Computed values

Calculations on InGeTe3 (space group P-31m) with ensemble Monte Carlo (on r²SCAN's valleys corrected by HSE06) yield a relative decrease in electron velocity between the peak-velocity field and twice that field of 17 %, a maximum of the electron velocity–field curve of 0.444 10⁷ cm/s, an electric field to reach 90% of the maximum electron drift velocity of 34 kV/cm, a longitudinal electron mobility (∥ E, Monte Carlo) of 150 cm2/V·s, an average energy per electron in an electric field of 100 kV/cm of 0.377 eV and an average electron velocity over the first 50 nm at 100 kV/cm of 0.72 10⁷ cm/s.
With ensemble Monte Carlo (on r²SCAN's valleys corrected by HSE06), we obtain for B3 AlP a relative decrease in electron velocity between the peak-velocity field and twice that field of 14 %, a maximum of the electron velocity–field curve of 1.539 10⁷ cm/s, an electric field to reach 90% of the maximum electron drift velocity of 76 kV/cm, a longitudinal electron mobility (∥ E, Monte Carlo) of 670 cm2/V·s, an average energy per electron in an electric field of 100 kV/cm of 0.157 eV and an average electron velocity over the first 50 nm at 100 kV/cm of 1.47 10⁷ cm/s.
With ensemble Monte Carlo (on r²SCAN's valleys corrected by HSE06), we obtain for CdZnGe2As4 (space group I-4) a relative decrease in electron velocity between the peak-velocity field and twice that field of 30 %, a maximum of the electron velocity–field curve of 2.351 10⁷ cm/s, an electric field to reach 90% of the maximum electron drift velocity of 1.3 kV/cm, a longitudinal electron mobility (∥ E, Monte Carlo) of 24000 cm2/V·s, a threshold field Eth for peak electron velocity of 1.8 kV/cm and an average electron velocity over the first 50 nm at 100 kV/cm of 6.48 10⁷ cm/s.
Calculations on MgGeAs2 (space group I-42d) with ensemble Monte Carlo (on r²SCAN's valleys corrected by HSE06) yield a relative decrease in electron velocity between the peak-velocity field and twice that field of 39 %, a maximum of the electron velocity–field curve of 1.27 10⁷ cm/s, an electric field to reach 90% of the maximum electron drift velocity of 4.9 kV/cm, a longitudinal electron mobility (∥ E, Monte Carlo) of 3400 cm2/V·s, a threshold field Eth for peak electron velocity of 7.0 kV/cm and an average energy per electron in an electric field of 100 kV/cm of 0.321 eV.
Calculations on MgHg2Te3 (space group Cc) with ensemble Monte Carlo (on r²SCAN's valleys corrected by HSE06) yield a relative decrease in electron velocity between the peak-velocity field and twice that field of 32 %, a maximum of the electron velocity–field curve of 1.51 10⁷ cm/s, an electric field to reach 90% of the maximum electron drift velocity of 8.4 kV/cm, a longitudinal electron mobility (∥ E, Monte Carlo) of 1700 cm2/V·s, a threshold field Eth for peak electron velocity of 11 kV/cm and an average energy per electron in an electric field of 100 kV/cm of 1.049 eV.
Calculations on pyrochlore Lu2Ti2O7 with ensemble Monte Carlo (on r²SCAN's valleys corrected by HSE06) (remark: with imaginary phonons left out) yield a relative decrease in electron velocity between the peak-velocity field and twice that field of 8 %, a maximum of the electron velocity–field curve of 0.67 10⁷ cm/s, an electric field to reach 90% of the maximum electron drift velocity of 600 kV/cm, a longitudinal electron mobility (∥ E, Monte Carlo) of 31 cm2/V·s, an average energy per electron in an electric field of 300 kV/cm of 0.064 eV and an average electron velocity over the first 50 nm at 300 kV/cm of 0.475 10⁷ cm/s.
Calculations on AgCuZnSiTe4 (space group I-4) with ensemble Monte Carlo (on r²SCAN's valleys corrected by HSE06) yield a relative decrease in electron velocity between the peak-velocity field and twice that field of 12 %, a maximum of the electron velocity–field curve of 0.80 10⁷ cm/s, an electric field to reach 90% of the maximum electron drift velocity of 9.2 kV/cm, a longitudinal electron mobility (∥ E, Monte Carlo) of 1200 cm2/V·s, an average energy per electron in an electric field of 20 kV/cm of 0.149 eV and an average electron velocity over the first 50 nm at 20 kV/cm of 1.04 10⁷ cm/s.